First-principles data

With r²SCAN+rVV10, we obtain for BiSb3Te6 (space group R3m) a mean Bader effective charge Q$_{B}$ of Bi of 0.75 e, a mean Bader effective charge Q$_{B}$ of Sb of 0.61 e and a mean Bader effective charge Q$_{B}$ of Te of -0.43 e.
Calculations on CoCrN$_{2}$ (space group I$\bar{4}$2d) with r²SCAN yield a mean Bader effective charge Q$_{B}$ of Co of 1.09 e, a mean Bader effective charge Q$_{B}$ of Cr of 1.64 e and a mean Bader effective charge Q$_{B}$ of N of -1.36 e.
With r²SCAN, we obtain for sodium tellurate(IV) (Na$_{2}$TeO$_{3}$) (space group P2$_{1}$/c) a mean Bader effective charge Q$_{B}$ of Na of 0.88 e, a mean Bader effective charge Q$_{B}$ of Te of 2.24 e and a mean Bader effective charge Q$_{B}$ of O of -1.33 e.
With r²SCAN, we obtain for Sc$_{3}$Mn$_{2}$Ga$_{6}$ (space group Pnma) a mean Bader effective charge Q$_{B}$ of Sc of 1.47 e, a mean Bader effective charge Q$_{B}$ of Mn of 0.06 e and a mean Bader effective charge Q$_{B}$ of Ga of -0.75 e.
With r²SCAN, we obtain for YFe$_{2}$Ga (space group Pmma) a mean Bader effective charge Q$_{B}$ of Y of 1.57 e, a mean Bader effective charge Q$_{B}$ of Fe of -0.33 e and a mean Bader effective charge Q$_{B}$ of Ga of -0.91 e.
With r²SCAN, we obtain for Y3Ni2Si4 (space group C2/m) a mean Bader effective charge Q$_{B}$ of Y of 1.62 e, a mean Bader effective charge Q$_{B}$ of Ni of -0.67 e and a mean Bader effective charge Q$_{B}$ of Si of -0.88 e.
With r²SCAN, we obtain for Y$_{3}$Ta$_{2}$N$_{6}$ (space group I4/mmm) a mean Bader effective charge Q$_{B}$ of Y of 2.03 e, a mean Bader effective charge Q$_{B}$ of Ta of 2.35 e and a mean Bader effective charge Q$_{B}$ of N of -1.80 e.
With r²SCAN, we obtain for CePd5Ge3 (space group Pnma) a mean Bader effective charge Q$_{B}$ of Ce of 1.58 e, a mean Bader effective charge Q$_{B}$ of Pd of -0.41 e and a mean Bader effective charge Q$_{B}$ of Ge of 0.15 e.
Calculations on Mg$_{2}$Pd$_{8}$Ag (space group C2/m) with r²SCAN yield a mean Bader effective charge Q$_{B}$ of Mg of 1.60 e, a mean Bader effective charge Q$_{B}$ of Pd of -0.42 e and a mean Bader effective charge Q$_{B}$ of Ag of 0.13 e.
With r²SCAN+U, we obtain for K3NpMo2O10 (space group P-1) a mean Bader effective charge Q$_{B}$ of K of 0.88 e, a mean Bader effective charge Q$_{B}$ of Np of 2.72 e, a mean Bader effective charge Q$_{B}$ of Mo of 2.73 e and a mean Bader effective charge Q$_{B}$ of O of -1.08 e.
With r²SCAN, we obtain for SrMnN$_{2}$ (space group P2$_{1}$/c) a mean Bader effective charge Q$_{B}$ of Sr of 1.52 e, a mean Bader effective charge Q$_{B}$ of Mn of 1.39 e and a mean Bader effective charge Q$_{B}$ of N of -1.45 e.
With r²SCAN, we obtain for Mg5Pd2Ag (space group Pbam) a mean Bader effective charge Q$_{B}$ of Mg of 1.50 e, a mean Bader effective charge Q$_{B}$ of Pd of -2.63 e and a mean Bader effective charge Q$_{B}$ of Ag of -2.24 e.
With r²SCAN, we obtain for Mn$_{3}$Fe (space group Cmcm) a mean Bader effective charge Q$_{B}$ of Mn of 0.11 e and a mean Bader effective charge Q$_{B}$ of Fe of -0.34 e.
With r²SCAN, we obtain for ScWSi (space group Pnma) a mean Bader effective charge Q$_{B}$ of Sc of 1.51 e, a mean Bader effective charge Q$_{B}$ of W of -0.28 e and a mean Bader effective charge Q$_{B}$ of Si of -1.23 e.
With r²SCAN, we obtain for CuZn (space group Pnma) a mean Bader effective charge Q$_{B}$ of Cu of -0.15 e and a mean Bader effective charge Q$_{B}$ of Zn of 0.15 e.
Calculations on LaAuS$_{2}$ (space group Pbcm) with r²SCAN yield a mean Bader effective charge Q$_{B}$ of La of 1.92 e, a mean Bader effective charge Q$_{B}$ of Au of 0.00 e and a mean Bader effective charge Q$_{B}$ of S of -0.96 e.